Q: What does r2SCAN meta-GGA give for Pd at the Σ11 (332)[1-10] symmetric tilt grain boundary in fcc Cu (one solute atom per 1.20 nm²) (remark: not checked against measurements)?
A: The free-surface segregation energy from a substitutional site in bulk Cu (negative if bound) (solute left where the cleavage finds it) is -0.13 eV.